With HSE06 ΔSCF on r2SCAN+rVV10 geometries, we obtain for a surface Hf atom (bonded to 6 O, and to O of the adsorbate; 1.8 Å below the adsorbate-free surface's top heavy atom; one of 2 alike) beside reacted hexafluoroacetylacetone (enol) (split into C5HF6O2 (on Hf) and H (on O)) on hydroxylated m-HfO2(-111) with terminal and bridging OH coverages of 2.3 and 2.3 nm⁻² (at a coverage of 0.76/nm²) (remark: its lab check passed, but had no case like this; its calibration, in a metal, may not carry over; other products may be lower; less sure for a transition metal in a compound) a Hf 4f7/2 core-level binding energy (CLBE, from the surface's pre-adsorption vacuum level, aligned to one measured peak) of 21.47 eV. With r2SCAN+rVV10, we obtain for Cu adatom on a freestanding 2H-WS2 monolayer a lowest-energy charge state for a mid-gap Fermi level of 1 e. With PBE0-D3(BJ)//ωB97X-D3(BJ), we obtain for the VCl3 + HCl abstraction channel of the gas-phase H + VCl4 reaction (remark: the same calculation in ωB97M-V missed its lab check on transition metals' reaction enthalpies) a ΔrH(298 K) of -134.7 kJ/mol. Calculations on Bi on Ge's site in zinc-blende GeSi (space group F-43m) (ordered model, charge +1, no free-carrier scattering) with PBEsol (partly with r2SCAN force constants) + T-matrix and Boltzmann transport (remark: the same calculation in r2SCAN missed its lab check on dopants that give free carriers; the real, disordered material conducts heat much less well) yield a lattice thermal conductivity (LTC) with 1 × 10^17 defects/cm^3 at T = 300 K of 107 W m⁻¹ K⁻¹, a phonon thermal conductivity at 300 K and a defect density of 1 × 10¹⁸ cm⁻³ of 97.7 W m⁻¹ K⁻¹, a 300 K lattice thermal conductivity at a defect density of 1E19 cm-3 of 75.1 W m⁻¹ K⁻¹, a lattice thermal conductivity at 300 K for a defect concentration of 1 × 10²⁰ cm⁻³ of 40.4 W m⁻¹ K⁻¹ and a phonon heat conductivity for 1 × 10²¹ defects per cubic centimeter at 300 K of 14.4 W m⁻¹ K⁻¹. With binary-encounter-Bethe (BEB) theory on Hartree-Fock orbitals with an ωB97M-V threshold, we obtain for gaseous Te(tBu)F (name: (tert-butyl)fluorotellurium) (remark: not checked against measurements) an electron-impact TICS at 10 eV of 0.573 Å², an electron-impact TICS at 12 eV of 1.34 Å², an electron-impact TICS at 15 eV of 2.65 Å², an electron-impact TICS at 20 eV of 5.87 Å², an electron-impact TICS at 30 eV of 10.8 Å² and an electron-impact TICS at 50 eV of 14.9 Å². Calculations on an O atom (bonded to 1 In and 2 Ga; 2.80 Å from the defect) at an O vacancy holding one H (charge +1; as H on metal; the missing O was bonded to 1 In and 2 Ga; nearest metals Ga at 1.7 Å, In at 2.2 Å, Ga at 2.4 Å, Ga at 2.7 Å and Ga at 3.5 Å) in amorphous In-Ga oxide (In:Ga = 3:1) with LAK on r2SCAN geometries (remark: such values missed their lab check; a learned potential made the glass) yield a ¹⁷O quadrupole coupling constant (C_Q) of 4.79 MHz. Calculations on an extra Na atom in fluorosilicate glass (SiOF) with 7% F (charge +1, Fermi level at mid-gap, mean over cells' lowest sites) with HSE06 on r2SCAN geometries (remark: not checked against measurements; the glass is a bond-switching model) yield a solution energy relative to an isolated Na atom of -3.10 eV. Calculations on P at the coincidence boundary between Ru (0001) and trigonal α-quartz SiO2 (0001) terminated by O (0.82 nm² of interface per solute atom, surface cell ratio 13:4, relative rotation 13.9°, residual SiO2 strain -0.9% / -0.9%) with PBEsol (remark: the same calculation in r2SCAN missed its lab check; an idealized interface, with no sites tried inside the SiO2; the fracture surfaces are metastable; the bare oxygen-rich face may have a lower form) yield a Δ(2γ_int) per solute atom in the Rice-Wang model, solute on the Ru fracture surface (negative = embrittling) of -0.52 eV. Calculations on Co(tmeda)Cl2 adsorbed on Al/Co-terminated CoAl(110) (tmeda: tetramethylethylenediamine) with rev-vdW-DF2 (remark: some starts fell apart, so it may be short-lived) yield a nearest-neighbour Co_ads–Al_surf distance of 2.49 Å, a shortest bond from adsorbate Co to surface Co of 2.69 Å, a nearest-neighbour Cl_ads–Co_surf distance of 2.28 Å, a nearest-neighbour Cl_ads–Al_surf distance of 2.66 Å, a Co–N bond length in the adsorbate of 2.21 Å and a longest intra-adsorbate C-N bond length of 1.49 Å. Calculations on Ru at the coincidence interface of Cu(111) with bcc Ta(110) (most stable site, one solute atom per 0.78 nm², matched at 14:10 surface cells, rotated by 10.2°, Ta strained by 3.1% and -2.7%) with r2SCAN (remark: an idealized interface, with no sites tried inside the Ta) yield a smallest Ru-Ta spacing around the Ru solute of 2.49 Å, a smallest Ru-Cu spacing around the Ru solute of 2.55 Å, a Bader partial charge of the Ru impurity atom of -0.70 e and a V_Vor(Ru solute) of 13.5 Å^3. With PBEsol on rescaled r2SCAN geometries, we obtain for a free-standing 1.77 nm thick (110) film of Ir (space group Fm-3m) (13 atomic layers) (remark: this method missed its lab check on elements' work functions) an electron work function of 5.04 eV. With ωB97M-V//ωB97X-D3(BJ), we obtain for the reaction SiH3OO⁺(g) → O2(g) + SiH3⁺(g) (parent molecule: silylperoxyl radical) (remark: not checked against measurements; the ion is at best metastable) a 0 K dissociation energy of 0.68 eV. With PBE0-D3(BJ)/SMD//B3LYP-D4, we obtain for the aqueous reaction Si(OH)2NH(SiH2NH)2 (ring cluster model of silicon nitride) + OH⁻ with Si–N cleavage at Si(OH)2-NH (3 extra explicit H2O, [etchant] = 1 M, associative pathway) (remark: this method missed its lab check; the change with temperature is unreliable; ωB97M-V's Si-N barriers are far below those from measured etch rates) a base-10 logarithm of the per-bond Eyring rate in s⁻¹ at 80 °C and an etchant concentration of 1 mol L⁻¹ of 3.4. Calculations on La/Ta-codoped Hf0.5Zr0.5O2 in the antipolar Pbca phase, 6.25 cation% La and 6.25 cation% Ta (no applied stress, one SQS realization with cell contents Hf14Zr14La2Ta2O64) with PBEsol (remark: not checked against measurements) yield a relative energy with respect to the ferroelectric Pca2_1 phase of -13.6 meV per formula unit. With HSE06+rVV10 on r2SCAN+rVV10 geometries, we obtain for one Ag atom on free-standing graphene with a trivacancy (remark: not checked against measurements; a trap on the path costs more to leave; leaving the opening costs more) a cross-layer diffusion barrier starting at the landing site of 0.05 eV. With r2SCAN, we obtain for the substitutional In-Pt pair (both on Cu sites) in cubic Cu (space group Fm-3m, No. 225) (108-site supercell, pair separation 3.56 Å, lattice-site separation 3.57 Å, 4 common host neighbors) a nearest Pt–Cu separation of 2.58 Å and a Pt off-site displacement of 0.00 Å.